Calculated properties

We ran HSE06 on benitoite (BaTiSi3O9) and found that its computed band gap is 5.08 eV.
We ran r2SCAN+U on Pd4V2O9 [P-3c1, #165] and found that its density is 6.66 g/cm³, its energy above competing phases is 252 meV/atom and its states at Fermi level is 0.37 per eV per atom.
We ran r2SCAN+U on Fe-langasite Ba3Fe3SbSi2O14 and found that its lowest optical vibration at Γ is 65 cm⁻¹.
When HfTi3N4 [Cmmm, #65] is calculated with r2SCAN, the computed band gap is 0.00 eV.
We ran r2SCAN on the (010) surface of Bi2Al4O9 [Pbam, #55] and found that its surface energy is 0.86 J/m2.
When Sc5Ge3 [P63/mcm] is calculated with anisotropic Eliashberg theory in r2SCAN, the superconducting temperature by anisotropic Eliashberg theory in r2SCAN, with any correction for spin-orbit coupling is 0.0 K.
We ran r2SCAN on BaCa2O3 [P-3m1, #164] and found that its lattice thermal conductivity along a at 300 K by the Boltzmann equation in r2SCAN is 4.33 W/(m K), its lattice thermal conductivity along b at 300 K by the Boltzmann equation in r2SCAN is 4.33 W/(m K), its lattice thermal conductivity along c at 300 K by the Boltzmann equation in r2SCAN is 3.28 W/(m K), its free path beyond which half of the heat is carried at 300 K by the Boltzmann equation in r2SCAN is 9.5 nm, its mean lattice thermal conductivity with one isotope of each element at 300 K by the Boltzmann equation in r2SCAN is 4.00 W/(m K) and its share of the heat-carrying phonons' scattering that is by four-phonon collisions at 300 K by the Boltzmann equation in r2SCAN is 9.6 %.
When AgGaSnSe4 [I-4] is calculated with strained cells' stresses (r2SCAN), the longitudinal modulus, as AMSET was given it is 52 GPa.
We ran anisotropic Eliashberg theory in r2SCAN on Y3Mg5 [Cmmm, #65] and found that its superconducting temperature by anisotropic Eliashberg theory in r2SCAN, with any correction for spin-orbit coupling is 0.0 K.
We ran r2SCAN on the (211) surface of C16 Zr2Ni [I4/mcm, #140] (no spin) and found that its work function is 3.91 eV.
When dicobalt germanide (Co2Ge) [Pnma, #62] is calculated with r2SCAN, the density is 9.30 g/cm³, the energy above competing phases is 86 meV/atom, the cohesive energy is 4.41 eV/atom and the states at Fermi level is 0.58 per eV per atom. Experiment gives Co2Ge (hexagonal, P63/mmc) a density of 8.91 g/cm³ (theoretical).
We ran r2SCAN+rVV10 on Zr2RhCu [P21/m] and found that its spin polarisation of the current, negative for the minority spin is 0.00 %, its root-mean-square Fermi velocity is 3.32 10⁵ m/s, its lowest plasma frequency of any direction is 2.83 eV, its resistivity times mean free path is 20.0 10⁻¹⁶ Ω m², its resistivity times mean free path, along the best axis is 17.9 10⁻¹⁶ Ω m² and its resistivity times mean free path, along the worst axis is 21.9 10⁻¹⁶ Ω m².